According to r2SCAN on r2SCAN+rVV10 geometries, an unsupported 6-cation-layer (010) slab cleaved from ferroelectric o-Hf$_{0.5}$Zr$_{0.5}$O$_2$ (Pca21) (polar c axis, alternating Hf and Zr planes, under -1.5% biaxial strain, clean surfaces) (remark: not checked against measurements) has a surface energy (mean of both faces, relative to the equally strained crystal) of 2.03 J/m2, a formation energy from unstrained monoclinic (P21/c) bulk of 625.4 meV per cation, a bulk energy difference ΔE (equally strained parent crystal minus unstrained monoclinic P21/c) of 81.5 meV per cation and a vacuum-level difference ΔE$_{vac}$ between the two sides (absolute value) of 0.00 eV.